Calculated properties

## Bi<sub>2</sub>SSe<sub>2</sub>, freestanding sheet, 2L, θ = 180°, Se atop Bi
PBE+D4 results
E<sub>vac</sub> − E<sub>VBM</sub>: 5.64 eV

## CoZr<sub>2</sub>P in No. 11
DFT-PBE results
ΔH<sub>f</sub>: -0.96 eV/atom

## Pb<sub>4</sub>GeCSn<sub>2</sub> in No. 156, superlattice with 1/1 periodicity
PET-OMAD-S (machine-learned potential) results
elastic stiffness c44: 9.21 GPa
Poisson's ratio (Hill): 0.404
polycrystalline P-wave velocity: 2.535 km s⁻¹
polycrystalline shear wave velocity: 1.020 km s⁻¹
Debye characteristic temperature from elastic data: 109.0 K

## GaInS<sub>2</sub>, freestanding sheet, 2L, θ = 180°, S atop S
DFT (LDA) results
remark: doubtful
E<sub>vac</sub> − E<sub>VBM</sub>: 5.91 eV